DFT results

Crystal  Symmetry  System  Method  Result  lab value
orthorhombic Ag5In3Sb4  Pmm2, #25  under biaxial strain of -0.8% in the (001) plane  DFT-PBEsol  lattice parameter a 4.083 Å; cell length b 4.109 Å; c 16.18 Å; density 8.389 g cm⁻³; mean nearest-neighbor separation 2.937 Å; distance from silver to the closest atom in its first coordination shell 2.881 Å  -
rhombohedral Rb2FeZnF6  R3m, #160  -  PBE+U  lattice parameter a 6.091 Å; c 29.75 Å  -
HfWVC3  P-3m1  at 15 GPa  DFT-PBE  lattice parameter a 3.060 Å; c 15.01 Å; density 12.26 g cm⁻³; mean nearest-neighbor separation 2.143 Å; distance from carbon to the closest atom in its first coordination shell 2.082 Å; longest C–X distance (X = first-shell neighbor) 2.241 Å  -
hexagonal Ni2In  -  at p = 2 GPa  DFT-PBE  lattice parameter a 4.291 Å; c 5.222 Å; density 9.261 g cm⁻³; mean nearest-neighbor separation 2.522 Å; distance from indium to the closest atom in its first coordination shell 2.478 Å; longest In–X distance (X = first-shell neighbor) 2.800 Å  Ni2In (β, B8, P63/mmc) at ambient pressure: a = 4.19, c = 5.15 Å
Ti2PdZn  P4/mmm  -  DFT-PBEsol  lattice parameter a 3.189 Å; c 5.945 Å; density 7.349 g cm⁻³; mean nearest-neighbor separation 2.696 Å; distance from zinc to the closest atom in its first coordination shell 2.691 Å; longest Zn–X distance (X = first-shell neighbor) 3.189 Å  -
monoclinic Ag2Al2SeS3  C2, #5  under biaxial strain of -1.5% in the (001) plane  DFT-PBEsol  lattice parameter a 11.79 Å; cell length b 5.572 Å; c 5.827 Å; density 4.358 g cm⁻³; mean nearest-neighbor separation 2.331 Å; distance from silver to the closest atom in its first coordination shell 2.495 Å  -
L10 MnGa  P4/mmm  +0.5% biaxial strain in the (001) plane  DFT-PBEsol  lattice parameter a 2.700 Å; c 3.558 Å; density 7.978 g cm⁻³; mean nearest-neighbor separation 2.610 Å; distance from manganese to the closest atom in its first coordination shell 2.610 Å; longest Mn–X distance (X = first-shell neighbor) 2.700 Å  -
cubic K2SiF6  Fm-3m  -  DFT-PBEsol  lattice parameter a 8.089 Å; density 2.765 g cm⁻³; mean nearest-neighbor separation 1.965 Å; distance from potassium to the closest atom in its first coordination shell 2.877 Å; longest K–X distance (X = first-shell neighbor) 2.877 Å  a = 8.19 Å (J1_1 (K2PtCl6 type), diffraction), density 2.66 g/cm³ (cubic)
monoclinic Co2TeS2O8  C2/c, #15  -  PBE+U  lattice parameter a 13.28 Å; cell length b 5.149 Å; c 11.88 Å; β (conventional cell) 100.5 degrees  -
hexagonal Na3Er3NiAs4  P63mc, #186  -  DFT-PBE  lattice parameter a 9.095 Å; c 6.895 Å  -
MgAg2VF7  Imma  -  PBE+U  lattice parameter a 7.592 Å; cell length b 10.47 Å; c 7.711 Å  -
CsTlCl3  Fm-3m  +1% uniaxial strain along [111]  DFT (r2SCAN)  lattice parameter a 11.18 Å; density 4.219 g cm⁻³; mean nearest-neighbor separation 2.911 Å; distance from chlorine to the closest atom in its first coordination shell 2.608 Å; longest Cl–X distance (X = first-shell neighbor) 2.608 Å; ⟨ε_⊥⟩ -0.420 %  -
hexagonal ScTiInC  P-6m2, #187  -  DFT-PBEsol  lattice parameter a 3.194 Å; c 14.63 Å; density 5.645 g cm⁻³; mean nearest-neighbor separation 2.396 Å; distance from titanium to the closest atom in its first coordination shell 2.110 Å; longest Ti–X distance (X = first-shell neighbor) 2.110 Å  -
TaTeSe  -  two-dimensional structure, uniaxially strained in-plane by +0.8%, normal to a shortest lattice vector  DFT (r2SCAN)  lattice parameter a 3.575 Å; cell length b 6.243 Å; mean nearest-neighbor separation 2.665 Å; vertical distance between the top and bottom atoms 3.804 Å; distance from tantalum to the closest atom in its first coordination shell 2.593 Å; longest Ta–X distance (X = first-shell neighbor) 2.820 Å  -
HgZnGaBi2  P2/m  -  DFT-PBE  lattice parameter a 4.475 Å; cell length b 4.327 Å; c 7.770 Å; density 8.659 g cm⁻³; mean nearest-neighbor separation 2.938 Å; β (conventional cell) 106.1 degrees  -
Ta3Nb3Ga2  Pmm2  -  DFT-PBEsol  lattice parameter a 5.068 Å; cell length b 5.182 Å; c 5.126 Å; density 11.86 g cm⁻³; mean nearest-neighbor separation 2.612 Å  -
rhombohedral NbMn  R-3m, #166  -  DFT-PBE  lattice parameter a 2.987 Å; c 11.58 Å; density 8.231 g cm⁻³; mean nearest-neighbor separation 2.588 Å; distance from manganese to the closest atom in its first coordination shell 2.588 Å; longest Mn–X distance (X = first-shell neighbor) 2.588 Å  -
trigonal InAlPSb  P3m1, #156  -  DFT-PBE  lattice parameter a 4.254 Å; c 7.136 Å; density 4.374 g cm⁻³; mean nearest-neighbor separation 2.585 Å; distance from phosphorus to the closest atom in its first coordination shell 2.534 Å; longest P–X distance (X = first-shell neighbor) 2.583 Å  -
orthorhombic Ge3Si11  Imm2, #44  uniaxially strained by +1.5% along [100]  DFT-PBEsol  lattice parameter a 3.934 Å; cell length b 3.873 Å; c 38.09 Å; density 3.014 g cm⁻³; mean nearest-neighbor separation 2.370 Å; distance from silicon to the closest atom in its first coordination shell 2.359 Å  -
orthorhombic Fe3CoB2  Fmm2, #42  -  DFT (LDA)  lattice parameter a 4.088 Å; cell length b 6.920 Å; c 7.001 Å; density 8.320 g cm⁻³; mean nearest-neighbor separation 2.084 Å; distance from boron to the closest atom in its first coordination shell 2.044 Å  -
LuYAl2O6  P4/mmm  -  DFT-PBEsol  lattice parameter a 3.658 Å; c 7.315 Å; density 7.022 g cm⁻³; mean nearest-neighbor separation 1.976 Å; distance from oxygen to the closest atom in its first coordination shell 1.816 Å; longest O–X distance (X = first-shell neighbor) 1.841 Å  -
orthorhombic WRuCuAl  Pmmm, #47  at p = 7.5 GPa  DFT (r2SCAN)  lattice parameter a 2.945 Å; cell length b 4.273 Å; c 4.300 Å; density 11.52 g cm⁻³; mean nearest-neighbor separation 2.595 Å; distance from aluminum to the closest atom in its first coordination shell 2.595 Å  -
rhombohedral Si2C3  R3m, #160  -  rVV10  lattice parameter a 2.817 Å; c 45.17 Å; density 2.959 g cm⁻³; mean nearest-neighbor separation 1.747 Å  -
GeBiSbSe4  -  sheet  rev-vdW-DF2  lattice parameter a 4.029 Å; mean nearest-neighbor separation 2.804 Å; vertical distance between the top and bottom atoms 10.60 Å  -